DFT results

rhombohedral LAO (#167), Sc substituting for Al (Sc_Al), minimum-energy configuration at every charge state by hybrid DFT (HSE06) (remark: rough, as the host's stress is far from linear; not checked against measurements) -> pressure derivative of the (+1/0) level position above the valence-band maximum -5 meV/GPa, rate of change with pressure of EC − ET for the (+1/0) level -4 meV/GPa
the reaction Al(CH3CH(CH2)CH3)3Cl* + Ni(tmeda)Cl* → Ni(CH3CH(CH2)CH3)(tmeda)Cl* + Al(CH3CH(CH2)CH3)2Cl* on Al-terminated NiAl(100), tmeda: tetramethylethylenediamine by harmonic transition-state theory on rev-vdW-DF2 (remark: this method missed its lab check on barriers; close to its periodic image, so may depend on the cell's size; only an estimate, as no saddle converged) -> log10 of the forward rate constant in s⁻¹ at 200 °C, per site at unit coverages -16.7, log10 of the forward rate constant in s⁻¹ at 300 °C, per site at unit coverages -11.5, log10 of the forward rate constant in s⁻¹ at 400 °C, per site at unit coverages -7.9, 300 °C reverse rate constant per site at unit coverages, log10(k/s⁻¹) 6.3
hydroxylated (111)-oriented slab of bixbyite In₂O₃ with 3.4 bridged OH groups per nm², C atom (in C2H3O2; bonded to 2 O and C) of the adsorbed product of the step OH* + AcOH → OAc* + H2O, areal coverage of 0.56 per square nanometer by r²SCAN+rVV10 (remark: the product may have lower forms) -> minimum C–O bond length 1.25 Å, length of the longest carbon–oxygen bond 1.27 Å, interatomic distance between bonded C atoms 1.51 Å, z coordinate relative to the highest non-hydrogen atom of the slab without adsorbate 1.2 Å
homogeneous gas-phase protolytic reaction between SiHI₂OH and H₂O producing SiI₂(OH)₂ and H₂ by ωB97X-D3(BJ) -> newly formed Si–O bond distance in product 1 1.62 Å, BO_Mayer(Si–O) of the new bond in product 1 1.34, q_Hirshfeld(Si) in product 1 0.38 e, length of the hydrogen–hydrogen bond formed in the second reaction product 0.76 Å, Mayer bond order of the new H-H bond in the second product 1.00